- Cd2Zn2SeTe3 (#156): Stillinger-Weber (force field) lowest optical phonon at the zone centre (negative if imaginary) 38.14 cm⁻¹
- Mg5ZnO6 (P4/mmm), at 4.5 GPa: r2SCAN volume 9.1 Å³ per atom
- Li3Te2 (#164): PBEsol formation energy -0.77 eV per atom
- Sc2S3 (R-3), at 1.5 GPa: r2SCAN static dielectric constant 18.2
- Si3C2Ge (Imm2): MACE-MPA-0 (machine-learned potential) formation energy 0.13 eV per atom
- TaW2MoAs4 (#38): PET-MAD-S 1.6 (machine-learned potential) formation energy -0.15 eV per atom
- HfPtS2Se2 (#12): GW (G0W0@HSE06) computed band gap 1.35 eV
- La3GaO6 (Cmc21), at 12 GPa: PBEsol volume 14.3 Å³ per atom
- RbLiSnCl6 (P312): r2SCAN (remark: without LO-TO splitting) highest zone-center phonon frequency 320 cm⁻¹
- Ag2Te2Se (#12): r2SCAN density of states within about 0.2 eV of the Fermi level 0.535 states/eV per atom
- BaCdO2 (R-3m): PBEsol elastic constant C33 149.2 GPa, elastic constant C44 33.57 GPa, Poisson's ratio (Hill average) 0.421, longitudinal speed of sound in a polycrystal 4.148 km/s
- CuGe2Bi3 (Imm2): HSE06 density of states within about 0.2 eV of the Fermi level 0.142 states/eV per atom